DFT results

According to RPBE//rev-vdW-DF2, dissociation of adsorbed WBr5 into WBr4* and Br* on Si-terminated WSi2(112) (tetragonal phase) bearing 4.8 CH3 per nm² (in-plane cell area 1.24 nm²) (remark: the surface itself rearranges; the layer rearranges into a higher form than its reference, and a lower one may exist; the reactant is unbound in this method, so this means little) has a forward activation barrier from the adsorbed reactant of 0.29 eV.